First-principles data

Task: estimate the DFT-LDA result for Cu2In4SbPTe4 (C222).
Answer: atomic volume 29.2 Å3/atom